Computed values

At the r²SCAN level, TiNbC [P3m1, no. 156] (ε_biax = -1.5% in the (0001) plane) shows a DOS near E_F (about ±0.2 eV) of 0.913 states/eV per atom and an average band velocity magnitude at E_F of 2.725 10⁵ m/s.